{"compound": "Pd2Fe3Ni2", "space_group": "#160", "method": "SevenNet-0 (machine-learned potential)", "remark": "without LO-TO splitting", "highest Γ-point phonon frequency [cm^-1]": 330}